Computed values

Formula	Symmetry	System	Method	Remark	Result
monoclinic ZrO₂	P2₁/c	interstitial H, charge +1, atom: Zr with 7 O at 2.04 to 2.25 Å, 2.7 Å from the defect	HSE06 ΔSCF on r²SCAN geometries	such values missed their lab check, which had only other elements	E_B(Zr 3d) − E_B(Zr 3d, perfect crystal) 0.38 eV
monoclinic HfZrO₄	Pc	H–F complex (Hᵢ–F(O)), polar orthorhombic phase, Hf and Zr in alternate (001) planes, charge -2, on the O site with 2 Zr at 2.04 to 2.16 Å and 1 Hf at 2.13 Å, atom: Zr with 1 H at 1.92 Å, 6 O at 2.16 to 2.88 Å and 1 F at 2.24 Å, 1.9 Å from the defect	PBEsol ΔSCF on r²SCAN geometries	such values missed their lab check, which had only other elements	E_B(Zr 3d) − E_B(Zr 3d, perfect crystal) -1.72 eV
orthorhombic Hf₀.₅Zr₀.₅O₂(100)/amorphous SiO₂ stack	-	Zr atom (bonded to 6 O at 2.03 to 2.29 Å and 1 H at 2.15 Å; bonded to the added H; 1.1 Å into the orthorhombic Hf0.5Zr0.5O2 from the interface) at interstitial H (charge -1; 0.4 Å into the amorphous SiO2 from the interface) in a stack	PBEsol ΔSCF on HSE06 geometries	atoms' shifts narrowly missed their lab check; one small model of the interface; the alloy is an ordered stand-in	Zr 3d core-level shift relative to the same atom in the defect-free structure -0.38 eV; initial-state component of the Zr 3d CLS vs. the same atom in the defect-free cell -0.33 eV; screening part of the defect-induced Zr 3d core-level shift (same atom, with vs. without the defect) -0.05 eV